Task: estimate the GGA-PBE result for intermetallic PtAu(101) surface (No. 123) (d_slab = 6.4 Å).
Answer: work function Φ 4.97 eV

Task: estimate the DFT-LDA result for a sheet of HfSnS2Se2 (No. 12) (2 ML).
Answer: work function Φ 6.14 eV

Q: What does r²SCAN give for a (10-10) film of silver titanium germanide AgTiGe (≈12-Å-thick layer with the outermost Ag substituted by Zn, indices in the ordered crystal's lattice basis) (remark: doubtful)?
A: The work function Φ is 4.19 eV.

Task: estimate the GGA-PBEsol result for the (001) surface of FeB-type HfSi (Pnma) (13.0 Å film).
Answer: work function Φ 4.10 eV